amorphous 5:1:6 indium-gallium-zinc oxide, O atom (neighbours Ga at 1.88 Å (which has 5 O), Zn at 2.00 Å (4 O), In at 2.12 Å (6 O); 2.57 Å from the defect) at an O vacancy holding two H (charge +1; as two H on metals; the missing O was bonded to 4 Zn; nearest metals Zn at 1.8 Å, Zn at 1.9 Å, Zn at 1.9 Å, Zn at 2.1 Å and Ga at 3.5 Å) by r2SCAN (remark: a learned potential made the glass; the structure isn't a minimum in HSE06; this form is never the stable one in HSE06) => isotropic ¹⁷O hyperfine constant a_iso -15.9 MHz, ¹⁷O hyperfine coupling A_xx (smallest-magnitude principal value) -4.3 MHz, intermediate-magnitude principal value of the ¹⁷O hyperfine tensor -4.4 MHz, principal value of A(¹⁷O) with the largest magnitude -39.1 MHz
amorphous SiO2 with 4.1 OH per nm², C atom (in a molecule with no bond to the surface; bonded to H, 2 C and Ru; one of 5 alike) of intact adsorbed (2,4-dimethylpentadienyl)(ethylcyclopentadienyl)ruthenium, coverage 0.69 per nm² by HSE06 ΔSCF on r2SCAN+rVV10 geometries (remark: not checked against measurements; one small patch, and a learned potential made the glass; the surface is metastable, as it has a lower form) => core-level C 1s binding-energy shift (relative to C bonded to H, 2 C and Ru in gaseous Ru(EtCp)(dmpd), 1.43, 1.43 and 2.22 Å from its heavy neighbours) 0.10 eV
monoclinic HfO2 (P21/c), interstitial Fe, charge -1, spin 1/2, about C1 symmetry, nucleus: O with 1 Fe at 2.02 Å and 3 Hf at 2.11 to 2.15 Å, 2.02 Å from the atom with the most spin by HSE06 => p-orbital spin population in the atom's PAW sphere 0.013 electrons
the reaction IrH(CO)2* → IrH(CO)* + CO* on Ir(111) by rev-vdW-DF2 (remark: this method missed its lab check) => forward barrier E_a,fwd, referenced to the adsorbed reactant 0.25 eV
polar orthorhombic (Pca21) HfO2 with Nd on 6.25% of the cation sites and compensating vacancies on 1.56% of the O sites, (111) film at 0% biaxial strain, one quasi-random Hf30Nd2O63 cell, single domain, axis 1 the long one and 3 along the polarization as counted from fluorite by r2SCAN (remark: not checked against measurements) => effective d33 of a film clamped by its substrate, along the film normal -2.90 pm/V
the gas-phase dissociative ionization e⁻ + AlMe2(OEt) → AlMe2 + OEt⁺ (rearranged) + 2 e⁻ by r2SCAN-D4//ωB97X-D3(BJ) (remark: not checked against measurements) => thermochemical threshold at 0 K 11.13 eV
rock-salt MgO with 4 Ba for Mg in 16 formula units, one quasi-random cell, stress-free, space group P1, pseudocubic axes a ≤ b ≤ c by PBEsol (remark: the same calculation in r2SCAN+rVV10 missed its lab check; the rock-salt cell is probably only metastable; the rock-salt cell is partly reconstructed) => soft-mode wavenumber along a 63 1/cm, wavenumber of the soft transverse optical phonon polarised along b 129 1/cm, frequency of the soft mode polarized along c 63 1/cm, proportion of the ionic dielectric response along a arising from the soft phonon 0.24, soft-mode fraction of the ionic dielectric tensor component ε_ion,bb 0.15, soft-mode fraction of the ionic dielectric constant along c 0.19
bare Ru(0001), methoxo(methyl)bis(methylcyclopentadienyl)hafnium adsorbed on a full inhibitor layer of butanethiol (bound by BuSH → C4H9S* + ½ H2; 5.7 per nm²), 1.57 nm² cell by r2SCAN+rVV10 => d_min(Hf_molecule–H_inhibitor) 3.23 Å, vertical distance of the precursor's Hf above the undisturbed layer's highest heavy atom 3.5 Å, net charge of the adsorbed molecule by Bader charge analysis 0.01 e
the gas-phase ion-pair formation e⁻ + SiClBr2 → SiClBr⁺ + Br⁻ + e⁻ by ωB97M-V//ωB97X-D3(BJ) (remark: not checked against measurements) => thermochemical threshold at 0 K 8.18 eV
F on N's site in a stack of orthorhombic Hf0.5Zr0.5O2 between TiN(111) electrodes with 5.6 more O per nm², 1.0 Å inside the electrode from interface 1, at a site bonded to 6 Ti, 6.3×10¹³ per cm² by HSE06 (remark: one site in one model; run without spin; not checked against measurements) => formation energy with the electron reservoir at the electrode Fermi level and F₂ and N₂ molecules as the atomic reservoirs 0.56 eV
gas-phase ion-pair formation e⁻ + SeMe2 → SeMe⁻ + CH3⁺ + e⁻ by PBE0-D3(BJ)//ωB97X-D3(BJ) (remark: not checked against measurements) => thermochemical threshold at 0 K 10.95 eV
gaseous SiHFBr2, name: dibromofluorosilane by binary-encounter-Bethe (BEB) theory on Hartree-Fock orbitals with an ωB97M-V threshold (remark: not checked against measurements) => total electron impact ionisation cross-section at 100 eV 10.6 Å², total electron impact ionisation cross-section at 200 eV 8.25 Å², total electron impact ionisation cross-section at 500 eV 4.79 Å², total electron impact ionisation cross-section at 1000 eV 2.89 Å²